Computed values

We ran PBE on MnMoGe₂ [P2₁] and found that its V/N is 14.9 Å3/atom.
When Zr3N4 (amorphous) is measured, the static permittivity is 36 (film, grown by atomic layer deposition). When Zr₃N₄ [Fd3̄m] is calculated with PBE (remark: doubtful), the total (electronic + ionic) dielectric constant is 156.1.
We ran PET-OMat-S (machine-learned potential) on W₃Al [Pm3̄n] and found that its V/N is 15.7 Å3/atom.
We ran PBEsol on SnGeSi₂O₈ [P2/m] (biaxial ε_∥ = -0.75%, (001) plane) and found that its V/N is 9.2 Å3/atom.
When Ta₃VO₁₀ [Amm2] is calculated with r2SCAN, the V/N is 16.3 Å3/atom.
When MnFeTe₂ [P3̄m1] (uniaxial [0001] strain of +0.5%) is calculated with CHGNet 0.3.0 (machine-learned potential), the total energy per atom referenced to zero strain is 0.114 meV/atom and the applied uniaxial stress (σ > 0 for tension) is 0.403 GPa.
When a sheet of InS is calculated with SCAN, the E_vac − E_VBM is 6.63 eV.
In experiments on La (Fm-3m), the bulk modulus is 23.1 GPa (fcc). We ran PBE on fcc La and found that its bulk modulus B_0 is 25 GPa.
We ran MACE-MPA-0 (machine-learned potential) on ZnGaS2Cl [P2/m] (remark: without LO-TO splitting) and found that its highest optical phonon frequency at Γ is 365 1/cm.
When Al₅P₂As₃ [Cm] is calculated with PBEsol (remark: doubtful), the electron band mass is 0.31 mₑ.
We ran MACE-MPA-0 (machine-learned potential) on Mg₂SnGeO₆ [Cm] (biaxial ε_∥ = -0.8%, (100) plane) and found that its total energy per atom referenced to zero strain is 0.873 meV/atom and its ⟨σ_∥⟩ (tension positive) is -1.450 GPa.
When TaNb3As2Bi2 [Cm] (-4.5% biaxial strain in the (010) plane, other dimensions held) is calculated with PBEsol, the ⟨d_NN⟩ is 2.587 Å, the minimum first-shell distance around Ta is 2.508 Å and the longest Ta bond length in the first coordination shell is 2.797 Å.